{"compound": "Er5Ni2Te2", "space_group": "Cmcm", "method": "r²SCAN", "electrons per atom (filled shells, Te 5p)": 4.5, "band centre from the Fermi level (filled shells, Te 5p) [eV]": -4.08}